Simulation summary

Formula & Symmetry & System & Theory & Result \\
\hline
gallium arsenide & F4̄3m & As_Ga substitutional defect at a 90° Shockley partial with Ga core, Burgers vector 1/6⟨112⟩, line along ⟨110⟩, glide plane (111), core structure: glide set, with the double-period reconstruction, one defect per 16.0 Å of line & DFT (r2SCAN) & shortest interatomic distance to As at the core in charge state +2 2.46 Å; q_Löwdin(As) at the dislocation core, defect charge q = +2 0.18 e; separation between the most favourable binding site and the centre of the dislocation core in charge state +2 3.0 Å; excess Voronoi volume, in the undecorated dislocation core, of the lowest-energy site for defect charge +2 2.7 % \\
silicon carbide & P6₃mc & As_Si at the Si core of the basal-plane 30° Shockley partial dislocation, 4H polytype, Burgers vector 1/3⟨1-100⟩, line along ⟨11-20⟩, glide plane (0001), core structure: glide set, with its core atoms paired along the line, one defect per 12.3 Å of line & DFT (r2SCAN) & shortest interatomic distance to As at the core in charge state +1 1.89 Å; q_Löwdin(As) at the dislocation core, defect charge q = +1 0.83 e; separation between the most favourable binding site and the centre of the dislocation core in charge state +1 0.4 Å; excess Voronoi volume, in the undecorated dislocation core, of the lowest-energy site for defect charge +1 11.1 % \\